Simulation summary

MnIr$_{2}$Zn (P4/mmm, #123); PBEsol+SOC (remark: not the ground state); DOS near E$_{F}$ (about ±0.2 eV): 0.798 states/eV per atom; largest single-site spin moment (m$_{max}$): 0.788 μB; largest absolute orbital contribution to an atom's magnetic moment: 0.029 μB
SrNiCuSi (P6$_{3}$mc, #186), +1.6% strain along [11$\bar{2}$0], no Poisson relaxation; r²SCAN; DOS near E$_{F}$ (about ±0.2 eV): 0.420 states/eV per atom; total energy per atom referenced to zero strain: 2.427 meV/atom; σ$_{uniaxial}$ (tensile > 0): 2.735 GPa
MnPt$_{2}$Ni$_{5}$ (Cmmm, #65), same cell size and shape as MnFe$_{2}$Ni$_{5}$; GGA-PBEsol; DOS near E$_{F}$ (about ±0.2 eV): 1.505 states/eV per atom; spin polarisation of the electronic states near the Fermi level: -15.03 %; largest single-site spin moment (m$_{max}$): 2.858 μB
BaMg$_{2}$Ag$_{4}$ (I4/mmm, #139); r²SCAN; DOS near E$_{F}$ (about ±0.2 eV): 0.309 states/eV per atom
HfPd$_{2}$In (P4/mmm, #123), +0.8% (001) biaxial strain; r2SCAN+SOC; DOS near E$_{F}$ (about ±0.2 eV): 0.476 states/eV per atom; average Fermi velocity: 4.197 10⁵ m/s; total energy per atom referenced to zero strain: 1.346 meV/atom; mean in-plane normal stress in the tension-positive convention: 1.500 GPa
NdAlSi$_{2}$ (P$\bar{3}$m1, #164), +2.4% equibiaxial strain in (0001), other strain components zero; GGA-PBEsol; DOS near E$_{F}$ (about ±0.2 eV): 1.632 states/eV per atom; spin polarisation of the electronic states near the Fermi level: 79.70 %; largest single-site spin moment (m$_{max}$): 3.229 μB; total energy per atom referenced to zero strain: 13.40 meV/atom; mean in-plane normal stress in the tension-positive convention: 4.199 GPa
MgErIr$_{4}$ (F$\bar{4}$3m, #216); SCAN+rVV10; DOS near E$_{F}$ (about ±0.2 eV): 0.883 states/eV per atom; spin polarisation of the electronic states near the Fermi level: 1.05 %; largest single-site spin moment (m$_{max}$): 3.047 μB
TiGe (P6$_{3}$/mmc, #194); GGA-PBEsol; DOS near E$_{F}$ (about ±0.2 eV): 0.282 states/eV per atom; average Fermi velocity: 3.327 10⁵ m/s
Co$_{2}$Cu$_{3}$Fe$_{3}$ (Pm, #6); HSE; DOS near E$_{F}$ (about ±0.2 eV): 0.331 states/eV per atom; spin polarisation of the electronic states near the Fermi level: -41.60 %; largest single-site spin moment (m$_{max}$): 3.220 μB
V$_{6}$GePb (Pm$\bar{3}$, #200), 6 GPa; LDA; DOS near E$_{F}$ (about ±0.2 eV): 1.536 states/eV per atom
CrFe$_{2}$Cu (I4/mmm, #139); r²SCAN (remark: doubtful); DOS near E$_{F}$ (about ±0.2 eV): 0.617 states/eV per atom; average Fermi velocity: 3.242 10⁵ m/s; spin polarisation of the electronic states near the Fermi level: -52.54 %; Hill-averaged shear modulus G$_{H}$: 79.69 GPa; isotropic Young's modulus in the Voigt–Reuss–Hill (VRH) scheme: 200.0 GPa; c$_{11}$: 206.0 GPa
Zr$_{2}$SnB (R$\bar{3}$m, #166); PBEsol+SOC; DOS near E$_{F}$ (about ±0.2 eV): 0.310 states/eV per atom
SrAu$_{4}$Sb$_{4}$ (I4/m, #87); HSE; DOS near E$_{F}$ (about ±0.2 eV): 0.209 states/eV per atom
Pd$_{8}$AgAu (P2/m, #10); r²SCAN; DOS near E$_{F}$ (about ±0.2 eV): 1.645 states/eV per atom
Ge3SiC2 (Cm), at 5 GPa; GGA-PBEsol; DOS near E$_{F}$ (about ±0.2 eV): 0.125 states/eV per atom
WPd7 (I4/mmm); r²SCAN; DOS near E$_{F}$ (about ±0.2 eV): 0.697 states/eV per atom
Fr$_{2}$PdF$_{5}$ (P4/mmm, #123), +0.5% (001) biaxial strain; r²SCAN; DOS near E$_{F}$ (about ±0.2 eV): 0.073 states/eV per atom; total energy per atom referenced to zero strain: -0.124 meV/atom; mean in-plane normal stress in the tension-positive convention: 0.182 GPa
CrB-type VB (Cmcm, #63), uniaxial strain ε = -1.5% along [010]; r²SCAN; DOS near E$_{F}$ (about ±0.2 eV): 0.281 states/eV per atom; average Fermi velocity: 4.058 10⁵ m/s; total energy per atom referenced to zero strain: 4.315 meV/atom; σ$_{uniaxial}$ (tensile > 0): -10.24 GPa
SrIr$_{2}$Si$_{2}$ (I4/mmm, #139), uniaxial strain ε = -1.5% along [100]; TASK; DOS near E$_{F}$ (about ±0.2 eV): 0.223 states/eV per atom
TaTiMn$_{4}$B$_{2}$ (Amm2, #38), +2.4% strain along [100], no Poisson relaxation; r²SCAN (remark: doubtful); DOS near E$_{F}$ (about ±0.2 eV): 0.591 states/eV per atom; spin polarisation of the electronic states near the Fermi level: -6.80 %; largest single-site spin moment (m$_{max}$): 2.672 μB; total energy per atom referenced to zero strain: 6.488 meV/atom; σ$_{uniaxial}$ (tensile > 0): 7.409 GPa
A15 Nb; OFR2; DOS near E$_{F}$ (about ±0.2 eV): 1.461 states/eV per atom
CsCuAs (C2/m), -1.5% biaxial strain in the (100) plane; HSE12s; DOS near E$_{F}$ (about ±0.2 eV): 0.310 states/eV per atom
Ni2CuTi5 (Imm2); HSE; DOS near E$_{F}$ (about ±0.2 eV): 0.773 states/eV per atom
Co6AlGa (P4/mmm), +1.5% biaxial strain in the (110) plane, other dimensions held; r²SCAN; DOS near E$_{F}$ (about ±0.2 eV): 0.584 states/eV per atom; spin polarisation of the electronic states near the Fermi level: -44.63 %; largest single-site spin moment (m$_{max}$): 1.767 μB